DFT results

| formula | symmetry | case | theory | remark | result |
|---|---|---|---|---|---|
| cadmium diarsenide | I4₁22 | uniaxial [110] strain of -1.6% | r2SCAN | - | energy relative to the unstrained cell 1.574 meV/atom; uniaxial stress, positive in tension -1.104 GPa |
| NaLa₂TaO₆ | P2₁/c | [010], [100] shear strain component = +1.5% | r2SCAN+SOC | - | energy relative to the unstrained cell 0.549 meV/atom; shear stress 0.843 GPa |
| magnesium orthogermanate | Fd-3m | +2% (001) biaxial strain, out-of-plane dimension fixed | PET-OMat-S (machine-learned potential) | - | energy relative to the unstrained cell 8.750 meV/atom; mean in-plane stress, positive in tension 6.429 GPa |
| CdHgZn2S4 | P-42m | +5.4% shear strain between [110] and [001] | PBEsol | - | energy relative to the unstrained cell 6.724 meV/atom; shear stress 1.822 GPa |
| α′-Ag₃In | Pm-3m | uniaxial [111] strain of -1% | HSE06 | doubtful: the k-mesh, or the interpolation on it, may be too coarse | energy relative to the unstrained cell 0.733 meV/atom; uniaxial stress, positive in tension -1.325 GPa |
| B7P2As3Sb2 | R3m | +2.4% biaxial strain in the (11-20) plane | PBEsol | doubtful: two programs disagree under PBEsol | energy relative to the unstrained cell 16.51 meV/atom |
| kesterite Ag₂ZnSiS₄ | - | uniaxial [110] strain of +1.6% | r2SCAN+D3(BJ)-ATM | - | energy relative to the unstrained cell 0.984 meV/atom; uniaxial stress, positive in tension 0.958 GPa |
| wurtzite boron nitride | - | +2.4% [1-100] uniaxial strain, lateral dimensions fixed | PET-OMat-S (machine-learned potential) | - | energy relative to the unstrained cell 9.460 meV/atom; uniaxial stress, positive in tension 20.59 GPa |